DFT results

crystal & symmetry & case & method & result \\
\hline
Rh$_{5}$NiFe$_{6}$ & Immm & - & DFT (r2SCAN) & volume per atom 13.1 Å³ per atom \\
Be$_{17}$Nb$_{2}$ & R-3m & - & DFT (r2SCAN) & volume-specific absorption cross-section σ$_{abs}$/V of a small sphere in H₂O (400–700 nm) 15 μm²/μm³; volume-specific absorption cross-section σ$_{abs}$/V of a small sphere in H₂O (700–1350 nm) 5.9 μm²/μm³ \\
Sc6WBi2 & P-62m & - & DFT (r2SCAN) & Drude plasma energy ħΩ_p 0.98 eV; r.m.s. Fermi speed 1.72 ×10⁵ m/s; ρ$_{0λ}$ product 95.4 ×10⁻¹⁶ Ω m²; minimum plasma energy ħω_p 0.71 eV; maximum plasma energy ħω_p 1.09 eV; resistivity scaling figure of merit ρλ for the best axis 77.4 ×10⁻¹⁶ Ω m² \\
RhPd2Ga3 & P4/mmm & - & DFT (r2SCAN) & volume-specific absorption cross-section σ$_{abs}$/V of a small sphere in H₂O (400–700 nm) 22 μm²/μm³; volume-specific absorption cross-section σ$_{abs}$/V of a small sphere in H₂O (700–1350 nm) 5.3 μm²/μm³ \\
RhTiAs & P-62m & - & hybrid DFT (HSE06) & computed band-gap energy 0.00 eV \\
PuCe$_{2}$O$_{6}$ & P-3m1 & - & DFT (r2SCAN) & magnitude of m$_{s}$(Pu) with SOC 3.44 μB; total spin moment (SOC included) 3.85 μB per formula unit \\
NiSc$_{3}$ & Immm & - & DFT (r2SCAN) & hyperbolic spectral bandwidth Δ(ħω) 0.00 eV; average interband ε₂ between 800 and 2500 nm 26 \\
SnMgCs$_{2}$Br$_{6}$ & Fm-3m & - & r2SCAN+rVV10 & computed minimum vertical gap between the valence and conduction bands 3.09 eV; computed band gap including spin-orbit coupling 2.65 eV \\
Pd$_{6}$MgSb$_{2}$ & P-62m & Mössbauer signal from 121Sb nuclei & DFT (r2SCAN) & Sb Mössbauer shift δ (w.r.t. InSb) 0.93 mm/s; eQV_zz(Sb) -7.74 mm/s; V$_{zz}$ at the Sb nucleus 17.7 ×10²¹ V/m²; electric field gradient asymmetry η at the antimony nucleus 0.00 \\
RuMo$_{3}$ & Pm-3n & - & DFT (r2SCAN) & volume-specific absorption cross-section σ$_{abs}$/V of a small sphere in H₂O (400–700 nm) 8.3 μm²/μm³; volume-specific absorption cross-section σ$_{abs}$/V of a small sphere in H₂O (700–1350 nm) 2.6 μm²/μm³ \\
TbS$_{2}$ (terbium disulfide) & P2$_{1}$/c & - & DFT (r2SCAN) & energy spacing of the two uppermost valence bands 0.00 eV \\
Ga$_{2}$Cs$_{4}$S$_{5}$ & P-1 & - & r2SCAN+rVV10 & 5p-projected electron count per Cs site in the occupied bands 5.9; normalized first moment of the occupied Cs 5p projected density of states about the VBM -7.81 eV; 4s-projected electron count per Ga site in the occupied bands 0.9; normalized first moment of the occupied Ga 4s projected density of states about the VBM -6.94 eV; 4p-projected electron count per Ga site in the occupied bands 1.7; 3p-projected electron count per S site in the occupied bands 5.0 \\